Calculated properties

Compound; System; Functional; Remark; Result
In2O3 (Ia-3) with Mo on 3.12% of the In sites (9.5×10²⁰ cm⁻³); periodic array of neutral dopants, site beside 6 O, at the undoped r2SCAN lattice, site symmetry -3, no spin-orbit coupling; LAK on r2SCAN geometries; "not checked against measurements; another form is close in energy, and other methods may prefer it; dopant states pin the Fermi level, so the carrier count is an estimate"; "conduction electron group velocity as a fraction of the undoped band's at the filling level for one electron per dopant atom, corrected for folding by the dopant superlattice 0.98; Bloch character of the unfolded conduction band at the filling level for one electron per dopant atom 96 %; relative Mo weight in conduction-band states at the one-electron-per-dopant filling level 1.6 %; conduction-band character from the original atom on the dopant site before substitution, at the one-electron-per-dopant Fermi level 1.8 %"
tungsten-doped α-Ga₂O₃, R-3c, with W substituting for 1.56% of the Ga atoms (6.5×10²⁰ /cm³); regularly spaced neutral dopants, constrained to the pristine r2SCAN cell, no SO coupling; LAK on r2SCAN geometries; not checked against measurements; "conduction electron group velocity as a fraction of the undoped band's at the filling level for one electron per dopant atom, corrected for folding by the dopant superlattice 0.99; Bloch character of the unfolded conduction band at the filling level for one electron per dopant atom 99 %; relative W weight in conduction-band states at the one-electron-per-dopant filling level 0.3 %; conduction-band character from the original atom on the dopant site before substitution, at the one-electron-per-dopant Fermi level 0.9 %"
Ia-3 phase of In₂O₃ with niobium incorporated at 1.56% of its indium sites (4.8×10²⁰ dopants per cm³); neutral dopants periodically arranged on sites of symmetry 2 with 6-fold oxygen coordination, undoped lattice constants from r2SCAN, SOC omitted; LAK on r2SCAN geometries; not checked against measurements; "doped-to-undoped band velocity ratio at the Fermi surface, corrected for supercell band folding 0.98; fraction of spectral weight remaining in the unfolded band at the Fermi surface (FS) 97 %; Nb contribution to the band at the Fermi level 0.8 %; wavefunction weight of the undoped band on the replaced atom at k_F 0.9 %"
S-doped In₂O₃ (Ia-3, 4.17% of O sites substituted, 1.9×10²¹ cm⁻³); regularly spaced neutral dopants, constrained to the pristine r2SCAN cell, no SO coupling; r²SCAN; not checked against measurements; "conduction electron group velocity as a fraction of the undoped band's at the filling level for one electron per dopant atom, corrected for folding by the dopant superlattice 0.99; Bloch character of the unfolded conduction band at the filling level for one electron per dopant atom 95 %; relative S weight in conduction-band states at the one-electron-per-dopant filling level 2.7 %; conduction-band character from the original atom on the dopant site before substitution, at the one-electron-per-dopant Fermi level 1.9 %"
α-Ga₂O₃ (R-3c) doped with Hf on 6.25% of the Ga sites (2.6×10²¹ cm⁻³); regularly spaced neutral dopants, constrained to the pristine r2SCAN cell, no SO coupling; r²SCAN; not checked against measurements; "doped-to-undoped band velocity ratio at the Fermi surface, corrected for supercell band folding 0.92; fraction of spectral weight remaining in the unfolded band at the Fermi surface (FS) 89 %; Hf contribution to the band at the Fermi level 5.3 %; wavefunction weight of the undoped band on the replaced atom at k_F 3.2 %"
InP (F-43m) with Hg on 1.56% of the In sites (3.1×10²⁰ cm⁻³); periodic array of neutral dopants, at the undoped r2SCAN+rVV10 lattice, no spin-orbit coupling; LAK on r2SCAN geometries; not checked against measurements; "doped-to-undoped band velocity ratio at the Fermi surface, corrected for supercell band folding 0.91; fraction of spectral weight remaining in the unfolded band at the Fermi surface (FS) 79 %; Hg contribution to the band at the Fermi level 4.9 %; wavefunction weight of the undoped band on the replaced atom at k_F 0.4 %"
heavily doped InP (F-43m) with 1.56% substitution of In by Ca ([Ca] = 3.1×10²⁰ cm⁻³); periodically arranged neutral impurities, cell dimensions from r2SCAN+rVV10 for the undoped crystal, no spin-orbit interaction; r²SCAN; not checked against measurements; "doped-to-undoped band velocity ratio at the Fermi surface, corrected for supercell band folding 0.86; fraction of spectral weight remaining in the unfolded band at the Fermi surface (FS) 89 %; Ca contribution to the band at the Fermi level 1.6 %; wavefunction weight of the undoped band on the replaced atom at k_F 0.4 %"
InAlP₂:Sn (P-4m2, 12.5% of Al sites, [Sn] = 1.4×10²¹ cm⁻³); ordered alloy, neutral dopants in a periodic supercell, undoped r2SCAN lattice parameters, without SOC; TASK on r2SCAN geometries; "not checked against measurements; its carriers are neither clearly free nor bound"; "conduction electron group velocity as a fraction of the undoped band's at the filling level for one electron per dopant atom, corrected for folding by the dopant superlattice 0.96; Bloch character of the unfolded conduction band at the filling level for one electron per dopant atom 93 %; relative Sn weight in conduction-band states at the one-electron-per-dopant filling level 11 %; conduction-band character from the original atom on the dopant site before substitution, at the one-electron-per-dopant Fermi level 2.5 %"
heavily doped InSb (F-43m) with 6.25% substitution of Sb by C ([C] = 9.0×10²⁰ cm⁻³); periodically arranged neutral impurities, cell dimensions from r2SCAN+rVV10 for the undoped crystal, no spin-orbit interaction; TASK on r2SCAN geometries; not checked against measurements; "doped-to-undoped band velocity ratio at the Fermi surface, corrected for supercell band folding 0.94; fraction of spectral weight remaining in the unfolded band at the Fermi surface (FS) 88 %; C contribution to the band at the Fermi level 1.4 %; wavefunction weight of the undoped band on the replaced atom at k_F 4.9 %"
heavily doped CdTe (F-43m) with 1.56% substitution of Cd by Li ([Li] = 2.3×10²⁰ cm⁻³); periodically arranged neutral impurities, cell dimensions from r2SCAN+rVV10 for the undoped crystal, no spin-orbit interaction; TASK on r2SCAN geometries; not checked against measurements; "doped-to-undoped band velocity ratio at the Fermi surface, corrected for supercell band folding 0.97; fraction of spectral weight remaining in the unfolded band at the Fermi surface (FS) 97 %; Li contribution to the band at the Fermi level 0.1 %; wavefunction weight of the undoped band on the replaced atom at k_F 0.3 %"
Hf-doped cubic SrTiO₃ (Pm-3m) with 6.25% of the Ti sites substituted (1.0×10²¹ cm⁻³); regularly spaced neutral dopants, constrained to the pristine r2SCAN cell, no SO coupling; HSE06 on r2SCAN geometries; "not checked against measurements; forms that distort the whole host were lower"; "conduction electron group velocity as a fraction of the undoped band's at the filling level for one electron per dopant atom, corrected for folding by the dopant superlattice 1; Bloch character of the unfolded conduction band at the filling level for one electron per dopant atom 82 %; relative Hf weight in conduction-band states at the one-electron-per-dopant filling level 1.3 %; conduction-band character from the original atom on the dopant site before substitution, at the one-electron-per-dopant Fermi level 6.1 %"
3C-SiC (F-43m) with Zn on 3.12% of the C sites (1.5×10²¹ cm⁻³); periodic array of neutral dopants, at the undoped r2SCAN lattice, no spin-orbit coupling; TASK on r2SCAN geometries; not checked against measurements; "v_VB/v_VB,0 after unfolding, at the one-hole-per-dopant energy 0.92; retained spectral weight of the unfolded valence band at the energy corresponding to one hole per dopant 71 %; percentage of valence-band character on Zn at the hole Fermi level for one hole per dopant 0.8 %; fraction of undoped valence-band states on the atom that the dopant replaces, at E_F for one hole per dopant 2.3 %"